Simulation summary

Nb3V3IrAu in R3 was studied in SOGGA, where its formation energy per atom equals -0.26 eV per atom.
Within r²SCAN, Ca6 S3 Se1 Te2 in #5 is found to have a reciprocal of the direction-averaged inverse hole effective mass of 0.435 m₀, a Hill shear modulus of 34.09 GPa, a VRH-averaged elastic modulus E of 83.41 GPa, an energy of mixing ΔE_mix (reference states: Ca₆SeTe₅ and Ca₆SeS₅, both in space group C2/m) of 48.60 meV per atom, a ν (Hill average) of 0.223 and an isotropic aggregate VP of 5.258 km/s.
Within r²SCAN, Co4Cu3Ag3Al4 in P-1 is found to have a mean separation ⟨d⟩ between copper and its 12 closest neighbors of 2.693 Å.
Within HSE06, the (10-10) surface of Ni2 Si1 in #189 (slab thickness = 16.6 Å) is found to have a theoretical VBM–CBM gap of 0.00 eV. Experiment gives bulk Ni2 Si1 (Pnma) a band gap of 0 eV (metallic, no gap).